DFT results

Q: What does r²SCAN+SOC give for Co2HfSi2 (space group I4/mmm, tetragonal) ((100) in-plane biaxial strain of +1.5%)?
A: The V/N is 13.3 Å^3/atom.

Q: What does r²SCAN give for Ca2NiPtIn4 (space group Amm2)?
A: The mass density is 7.475 g/cm3, the average nearest-neighbour interatomic distance is 2.762 Å, the unit cell dimension a is 7.715 Å, the unit-cell edge length b is 4.364 Å, the unit cell dimension c is 10.47 Å and the mean bond length between the Pt site and its 9 nearest neighbours is 2.889 Å.

Q: What does PET-OMat-S (machine-learned potential) give for ScCu2YO4 (space group P-3m1, trigonal)?
A: The bulk modulus is 124 GPa.

Task: estimate the r²SCAN result for NaBaHgSb (space group F-43m, cubic) (remark: doubtful: two programs disagree under PBEsol).
Answer: mass density 6.142 g/cm3